DFT results

an O vacancy near the interface between amorphous Al2O3 and monolayer MoS2, Al2O3 on top (3.8 Å from interface 2 in a-Al2O3, coordinated by 3 Al) was studied in HSE06+D3(BJ) (remark: one site in one model; shallow levels aren't counted; a nearby site is lower; a lower state of another sort isn't counted; a lower structure may be missing), where its stable charge state with the Fermi level at the VBM of monolayer MoS2 equals 2 e and its energetically favored charge state for a Fermi energy at the bottom of the conduction band of single-layer MoS2 equals 1 e.
Within HISS, S_O near the interface of monolayer MoS2 capped with amorphous HfO2 (5.5 Å from interface 2 in a-HfO2, coordinated by 3 Hf) (remark: one site in one model; shallow levels aren't counted; a more oxidized form may be more stable; its depth differs with its charge) is found to have a stable charge state with the Fermi level at the VBM of monolayer MoS2 of 4 e and an energetically favored charge state for a Fermi energy at the bottom of the conduction band of single-layer MoS2 of 0.00 e.